Within PW91, a (010)-oriented Al3P2As surface (Imm2, #44) (5.9 Å film) is found to have an IP of 5.36 eV.
Within DFT (PBE), a (11-20)-oriented SiGe surface (P3m1, #156) (5.9 Å film, hydrogen-capped) is found to have an IP of 4.76 eV.